formula	symmetry	case	method	combined contribution of all calcium atoms to the net spin magnetisation [electrons]	combined contribution of all hafnium atoms to the net spin magnetisation [electrons]	combined contribution of all oxygen atoms to the net spin magnetisation [electrons]	combined contribution of all yttrium atoms to the net spin magnetisation [electrons]
cubic Y2O3	Ia-3	Ca on Y's site next to Hf on Y's site, charge -1, spin 1/2, on the Y site with 6 O at a mean 2.28 Å and the Y site with 6 O at a mean 2.28 Å, about C1 symmetry	PBEsol on HSE06 geometries	0.00	0.01	0.40	0.59